Formula; Case; Theory; Hf Hirshfeld charge [e]; Minimum Hirshfeld fragment charge q(OMe) of one methoxo ligand [e]; Highest Hirshfeld charge on a methoxy ligand [e]; Hirshfeld charge of the dimethyl sulfide ligand [e]; Hirshfeld spin population on the Hf atom; min. Hirshfeld spin population of one OCH3 group
gaseous Hf(OMe)4(SMe2)⁺; doublet, cation of: (dimethyl sulfide)tetramethoxohafnium; ωB97X-D3(BJ); 0.88; -0.17; -0.09; 0.67; 0.01; 0.00